DFT results

According to r2SCAN, Mg4IrZn (space group I4/mcm) has a bare Drude plasma energy of 5.71 eV, a lowest of the three principal unscreened plasma energies of 5.07 eV, a position of the lowest plasmon resonance of 12.05 eV, a −ε′/ε″ (633 nm) of 0.56, a solar absorptance α_s (opaque) of 32 % and a light transmittance τ_v of a 10 nm layer of 31 %.